Simulation summary

Calculations on the (Be_Ga + Fe_Ga) complex in GaN (charge 0, spin 3, about C1 symmetry, nucleus: Ga with 4 N at 1.93 to 1.95 Å, 4.5 Å from the atom with the most spin) with PBEsol on HSE06 geometries (remark: a state with opposed spins is lower; not HSE06's ground state; not a gapped ground state in this method) yield a CQ(⁶⁹Ga) of 12.6 MHz and a spin-up minus spin-down electron count in the atom's Voronoi cell of -0.001 electrons.

With PBEsol, we obtain for yttrium-substituted rock-salt MgO with 2 Mg vacancies, 4 Y for Mg per 16 formula units (lowest-energy config. found, stress = 0, SG C2, pseudocubic a ≤ b ≤ c) (remark: the same calculation in PBEsol on the r2SCAN+rVV10 structure missed its lab check) an aa component of the electronic dielectric tensor of 3.60, an ε∞ along b of 3.63 and a c-axis electronic dielectric constant of 3.63.

With RPBE//rev-vdW-DF2, we obtain for the reaction BH3* → BH2* + H* on Ru(10-15) precovered with 1.8 acac per nm² (1.69 nm² cell, acac: acetylacetonate) (remark: the barrier may be too high, as the path starts above the reactants' lowest state; the clean surface's cell may differ in width) a ΔΔE_TS (covered − clean, each vs. gas phase) of 0.37 eV.

Calculations on chlorine interstitial (Cl_i) in amorphous In₂O₃ (charge -1, as a chloride ion, with Cl bonded to In at 2.48 Å, In at 2.82 Å) with r2SCAN (remark: a learned potential made the glass) yield a highest harmonic vibrational frequency of the defect atoms (host fixed) of 263 cm^-1 and an atoms-in-molecules (AIM) charge on that chlorine atom of -0.67 e.

Calculations on one impact of a neutral 25 eV Kr atom on F/Si(100)-(2×1) (two F per dimer, one on each atom) (normal incidence at 0 K, aimed 0.1 Å off the highest Si, the path missing an F 1.5 Å above the top by 0.59 Å and a top-level Si by 0.10 Å, when the force on the projectile is largest) with RPBE on r2SCAN geometries (remark: not checked against measurements; one trajectory, not a mean) yield a potential energy referenced to the undisturbed surface and a distant projectile of 6.02 eV.

Calculations on AlSb (space group F-43m) doped with Te to 1.1×10²¹ cm⁻³ (6.25% substitution of Sb) (non-SOC calculation, ordered array of charge-neutral dopants, undoped r2SCAN+rVV10 cell parameters) with r2SCAN (remark: not checked against measurements) yield a conduction valley offset ΔEL from the band edge (undoped host) of 0.229 eV, a Δ(EL − Ec) of the L conduction valley on doping of -0.025 eV, an energy separation of the Γ valley from the lowest conduction band minimum in the undoped crystal of 0.626 eV and a doping shift ΔEΓ − ΔEc of the CB valley at Γ relative to the band edge of -0.099 eV.

With PBEsol on HSE06 geometries, we obtain for Zn on Al's site next to a vacancy of O in alpha-Al2O3 (R-3c) (charge 0, spin 1/2, about C1 symmetry, nucleus: O with 4 Al at 1.87 to 1.98 Å, 3.9 Å from the atom with the most spin) an isotropic part of the ¹⁷O hyperfine tensor of -21.7 MHz, an anisotropic ¹⁷O hyperfine coupling constant b (A∥ = a + 2b) of -4.37 MHz, a nuclear quadrupole coupling constant of ¹⁷O of 2.46 MHz and a spin-up minus spin-down electron count in the atom's Voronoi cell of 0.038 electrons.

With RPBE//r2SCAN+rVV10, we obtain for a neutral Sb atom on N's site in H-covered GaN(0001) (H on three top atoms in four, 1.05 nm² cell) (remark: r2SCAN+rVV10 missed its lab check; includes a rearrangement of the surface; other bonds change too) an E(layer 2) − E(layer 6) of -5.47 eV.

With r2SCAN+rVV10, we obtain for the reaction O-AlMeCl* + H2O → O-AlCl(OH)* + CH4 (co-reactant's ligand exchange; following O-H* + AlMe2Cl → O-AlMeCl* + CH4; the grafted Al is bonded to one O and one OH of the surface) on hydroxylated hexagonal La2O3(0001), with 10.0 OH per nm² (1.20 nm² cell) (remark: not checked against measurements) an energy of adsorption before reaction, with negative values for bound states of -0.92 eV, a net reaction energy including product desorption, from separated reactants to separated products of -1.55 eV, an energy of reaction from isolated reactants to isolated products, at the best site identified of -1.61 eV, an energy of reaction from isolated reactants to adsorbed products, before any product desorbs of -1.72 eV and an energy of desorption of the gaseous product of 0.17 eV.

With PBEsol, we obtain for Ni (Fm3̄m) (under (110)[001] shear, all other stress components relaxed) (remark: past the first instability in PBEsol) a total magnetization per 1-atom cell under 17.5% shear strain of 0.61 μB, a total magnetization per 1-atom cell under 21% shear strain of 0.61 μB, a total magnetization per 1-atom cell under 24.5% shear strain of 0.61 μB, a total magnetization per 1-atom cell under 28% shear strain of 0.61 μB, a total magnetization per 1-atom cell under 30% shear strain of 0.61 μB and a total magnetization per 1-atom cell under 31.5% shear strain of 0.61 μB.

Calculations on a Ga atom (bonded to 4 O; 3.45 Å from the defect) at an O vacancy holding one H (charge -1; as H on metal; the missing O was bonded to 1 In and 2 Ga; nearest metals Ga at 1.8 Å, In at 2.4 Å, Ga at 2.8 Å, In at 3.4 Å and Ga at 3.5 Å) in amorphous In-Ga-Zn-O (In:Ga:Zn = 3:2:1) with HSE06 on r2SCAN geometries (remark: such values missed their lab check; a learned potential made the glass; it may ionize in a larger cell; metals trap two of the electrons, and in HSE06 such forms are almost never as stable as charge +1) yield a ⁷¹Ga NMR quadrupolar coupling parameter C_Q of -9.9 MHz.

Calculations on the aqueous oxidation of the Si-Si bond of SiF3-Si(GeH3)3 (a cluster model of SiGe) by HO2⁻ (3 further explicit waters, etchant at 1 mol/L, multistep oxidation) with ωB97M-V/C-PCM//B3LYP-D4 (remark: this method missed its lab check; another path, with a much lower barrier, may be taken instead) yield a ΔG‡(25 °C, largest rise from reactants or any earlier minimum) of 37.6 kJ mol⁻¹ and a per-bond log10 TST rate (rate in s⁻¹) for 1 M etchant at T = 25 °C of 6.2.